Calculated properties

Within DFT-HSE06, interstitial C next to interstitial C in 4H-SiC (space group P63mc) (4H polytype, charge +1, spin 1/2, about Cs symmetry, nucleus: C with 2 C at 1.32 to 1.43 Å and 2 Si at 1.81 to 2.06 Å, part of the defect, 1.32 Å from the atom with the most spin) is found to have a ¹³C isotropic hyperfine parameter a_iso of -21.1 MHz, a dipolar part of the ¹³C hyperfine interaction, (A∥ − A_iso)/2 of 18.2 MHz, a Voronoi atomic spin population ρ of 0.118 electrons and a local p-channel spin population (PAW-sphere projection) of 0.078 electrons.
Within DD-PBE0 on HSE06 geometries, an O-vacancy complex (V_{C}–O_{C}) in C (space group Fd3̄m, #227) (charge -1, spin 3/2, about Cs symmetry, nucleus: C with 4 C at 1.53 to 1.55 Å, 6.6 Å from the atom with the most spin) (remark: the ground state is unsure) is found to have a ¹³C isotropic hyperfine parameter a_iso of 9.94 MHz, a dipolar part of the ¹³C hyperfine interaction, (A∥ − A_iso)/2 of 1.28 MHz and a Voronoi atomic spin population ρ of 0.030 electrons.